Calculated properties

At the PBEsol level, Si4TaTi (C2/m, no. 12) (+0.5% biaxial strain in the (001) plane) shows a density of states within about 0.4 eV of the Fermi level of 0.411 states/eV per atom, an energy relative to the unstrained cell of 0.500 meV/atom and a mean in-plane stress, positive in tension of 1.176 GPa.

According to PBE, Cr2MoO9 (P4/mmm, no. 123) has a density of states within about 0.4 eV of the Fermi level of 0.473 states/eV per atom, a spin polarisation near the Fermi level of -22.91 % and a largest spin moment on one atom of 0.230 μB.

At the RPBE level, Co9MoTaTi (P4mm, no. 99) shows a density of states within about 0.4 eV of the Fermi level of 1.002 states/eV per atom.

At the r2SCAN+rVV10 level, Mo3ReS5Se3 (P3m1, no. 156) shows a density of states within about 0.4 eV of the Fermi level of 0.198 states/eV per atom, a spin polarisation near the Fermi level of 43.85 % and a largest spin moment on one atom of 0.532 μB.

According to r2SCAN, Ag2Au9CuIn3 (P3m1, no. 156) (at 8 GPa) has a density of states within about 0.4 eV of the Fermi level of 0.291 states/eV per atom.

At the LDA level, Fe2Te3 (iron(III) telluride) (P-31c, no. 163) shows a density of states within about 0.4 eV of the Fermi level of 0.985 states/eV per atom, a spin polarisation near the Fermi level of -20.45 % and a largest spin moment on one atom of 1.820 μB.

At the PBEsol level, CP5Ta6 (P2/m, no. 10) shows a density of states within about 0.4 eV of the Fermi level of 0.536 states/eV per atom.

According to r2SCAN, IrO2 (Pa-3) has a density of states within about 0.4 eV of the Fermi level of 0.620 states/eV per atom.